DFT results

cubic Ga₈As₇P (F-43m, #216); DFT (r2SCAN); gallium phonon band centre: 177 cm⁻¹; arsenic phonon band centre: 189 cm⁻¹; phosphorus phonon band centre: 302 cm⁻¹
triclinic ZnS₂O₇ (P-1, #2), CB electrons; r²SCAN + SOC; S at carrier concentration 1e+18 cm⁻³ and T = 300 K: -418 uV/K; S at carrier concentration 1e+19 cm⁻³ and T = 300 K: -226 uV/K; S at carrier concentration 1e+20 cm⁻³ and T = 300 K: -75 uV/K
monoclinic CrP₃O₉ (P2₁/c, #14); r²SCAN+U; total magnetic moment per atom: 0.00 μ_B/atom
tetragonal YIn(AsO₄)₂ (I-4m2, #119); DFT (r2SCAN); Y RMS displacement per axis at 0 K: 0.034 Å; In RMS displacement per axis at 0 K: 0.034 Å; As RMS displacement per axis at 0 K: 0.034 Å; O RMS displacement per axis at 0 K: 0.060 Å
YAg2SbS4 (P2/m), electrons; r²SCAN + SOC (remark: The undoped crystal's own electrons and holes change the coefficient by 10 μV/K or more up to 10¹⁸ per cm³ at 600 K and up to 10¹⁹ at 900 K, and the second set's often at heavier doping and lower temperature too. Those values hang on the gap, and on giving electrons and holes the same relaxation time. r2SCAN usually makes a gap too narrow. HSE06 gives these bands a gap of 0.79 eV); peak τ-scaled power factor σS²/τ at 300 K: 14 ×10¹⁰ W/(m K² s); peak τ-scaled power factor σS²/τ at 600 K: 45 ×10¹⁰ W/(m K² s); peak τ-scaled power factor σS²/τ at 900 K: 78 ×10¹⁰ W/(m K² s)
rhombohedral BaCO₃ (R3m, #160); DFT (r2SCAN) (remark: signs depend on the cell's orientation); r22 Pockels coefficient: -2.80 pm/V; r33 Pockels coefficient: 2.18 pm/V; r13 Pockels coefficient: -0.80 pm/V; r51 Pockels coefficient: -0.47 pm/V
orthorhombic HgSO₄ (Pmn2₁, #31), hole carriers; r²SCAN + SOC; S at carrier concentration 1e+18 cm⁻³ and T = 300 K: 702 uV/K; S at carrier concentration 1e+19 cm⁻³ and T = 300 K: 504 uV/K; S at carrier concentration 1e+20 cm⁻³ and T = 300 K: 308 uV/K; S at carrier concentration 1e+21 cm⁻³ and T = 300 K: 127 uV/K
CaMg5Se6 (C2/m); DFT (r2SCAN); calcium phonon band centre: 192 cm⁻¹; magnesium phonon band centre: 193 cm⁻¹; selenium phonon band centre: 132 cm⁻¹
cubic InGa₇Sb₈ (F-43m, #216), hole carriers; HSE06 + SOC; S at carrier concentration 1e+18 cm⁻³ and T = 300 K: 389 uV/K; S at carrier concentration 1e+19 cm⁻³ and T = 300 K: 201 uV/K; S at carrier concentration 1e+20 cm⁻³ and T = 300 K: 66 uV/K
orthorhombic Sr₂Fe₃O₃S₂ (Pbam, #55), T = 300 K; DFT (r2SCAN); frequency at which the normalised accumulated lattice thermal conductivity reaches 50%: 72 cm⁻¹; frequency at which the normalised accumulated lattice thermal conductivity reaches 90%: 264 cm⁻¹
tetragonal Ta₂Si (I4/mcm, #140); DFT (r2SCAN); V/N: 16.0 Å³ per atom
tetragonal Pt₅TlAs (P4/mmm, #123); r²SCAN + SOC (remark: The undoped crystal's own electrons and holes change the coefficient by 10 μV/K or more up to 10²⁰ per cm³ at 300 K, up to 10²¹ at 600 K and up to 10²¹ at 900 K, and the second set's often at heavier doping and lower temperature too. Those values, of which some even have their sign reversed, hang on the overlap, and on giving electrons and holes the same relaxation time. r2SCAN can close a real gap. HSE06 gives these bands no gap); undoped electrical conductivity over relaxation time at 300 K: 160 ×10¹⁸ per Ω m s; undoped electrical conductivity over relaxation time at 600 K: 160 ×10¹⁸ per Ω m s; undoped electrical conductivity over relaxation time at 900 K: 170 ×10¹⁸ per Ω m s
Ba4ZrSe6 (R-3c), at 300 K; r²SCAN+rVV10; median heat-carrier MFP: 20 nm; κ-weighted median phonon speed: 1.9 km/s; median lifetime of heat-carrying phonons: 9.3 ps
orthorhombic CuAlTeSe (I2₁2₁2₁, #24), T = 300 K; DFT (r2SCAN); κ_lat: 4.9 W/(m K); κL (isotopically pure): 4.9 W/(m K); lattice thermal conductivity at a grain size of 100 nm: 2.3 W/(m K); thermal diffusivity due to phonons: 3.1 mm²/s; constant-volume heat capacity: 1.58 MJ/(m³ K); anharmonic linewidth/frequency (heat-capacity-weighted, %): 1.8
SrNH (Pnma); DFT (r2SCAN); optical dielectric constant: 4.27; lattice contribution to the static dielectric constant: 28.7; index of refraction (n): 2.07; Δn: 0.101; reflectivity below the band gap: 0.121; electronic polarizability: 5.18 Å³ per formula unit
monoclinic LiTlHPO₃ (C2, #5), hole carriers; HSE06 + SOC; S at carrier concentration 1e+18 cm⁻³ and T = 900 K: 806 uV/K; S at carrier concentration 1e+19 cm⁻³ and T = 900 K: 608 uV/K; S at carrier concentration 1e+20 cm⁻³ and T = 900 K: 409 uV/K; S at carrier concentration 1e+21 cm⁻³ and T = 900 K: 210 uV/K
cubic Ba₄InNb₃O₁₂ (Im-3m, #229); DFT (r2SCAN) (remark: has imaginary modes; without LO-TO splitting); maximum zone-center phonon frequency (no LO-TO splitting): 766 cm⁻¹
orthorhombic Sr₂MnGaTe₅ (Cmc2₁, #36); r²SCAN+rVV10; lattice vibrational free energy at 50 K: 18 meV per atom; lattice vibrational free energy at 100 K: 11 meV per atom; lattice vibrational free energy at 200 K: -19 meV per atom; lattice vibrational free energy at 298 K: -61 meV per atom; lattice vibrational free energy at 600 K: -232 meV per atom; lattice vibrational free energy at 1000 K: -519 meV per atom
trigonal Cu₂InGaO₄ (P-3m1, #164); DFT (r2SCAN) (remark: without LO-TO splitting); maximum zone-center phonon frequency (no LO-TO splitting): 740 cm⁻¹
monoclinic FeAs₂O₆ (C2/m, #12); r²SCAN+U (remark: without LO-TO splitting); maximum zone-center phonon frequency (no LO-TO splitting): 744 cm⁻¹
Co5B16 (Pmma), at 600 K; DFT (r2SCAN) (remark: metallic, and in good metals electrons carry most of the heat; the lattice part leaves out scattering by electrons, so may be too high); κ_lat: 6.9 W/(m K); κL (isotopically pure): 7.1 W/(m K); lattice thermal conductivity at a grain size of 100 nm: 5.5 W/(m K); thermal diffusivity due to phonons: 1.4 mm²/s; constant-volume heat capacity: 4.95 MJ/(m³ K); anharmonic linewidth/frequency (heat-capacity-weighted, %): 2.0
CuV2S4 (Fd-3m), V 2p core level, reference: vanadium, in space group 229; DFT (r2SCAN); core-level binding energy referenced to the Fermi level: 514.01 eV; ΔBE: 1.91 eV; initial-state contribution to the core-level shift: 0.80 eV; screening contribution to the core-level shift: 1.11 eV
orthorhombic Mg₃SiO₄F₂ (Pnma, #62), T = 600 K; DFT (r2SCAN); κ_lat: 4.7 W/(m K); κL (isotopically pure): 4.8 W/(m K); lattice thermal conductivity at a grain size of 100 nm: 4.0 W/(m K); thermal diffusivity due to phonons: 1.3 mm²/s; constant-volume heat capacity: 3.55 MJ/(m³ K); anharmonic linewidth/frequency (heat-capacity-weighted, %): 3.0
scrutinyite (PbO₂), T = 300 K; DFT (r2SCAN); percentage ratio of third-order to harmonic forces under classical thermal sampling: 17; four-phonon share of heat-carrying phonon scattering in per cent: 5; off-diagonal contribution to lattice thermal conductivity in percent: 4